crystal  case  functional  remark  stable charge across the gap of Si [e]
O vacancy near the SiO2/Si(001) interface (model 2)  within a-SiO2, 1.4 Å beyond interface 1, first shell of 2 Si  DFT-HSE06  one site in one model; shallow levels aren't counted  0.00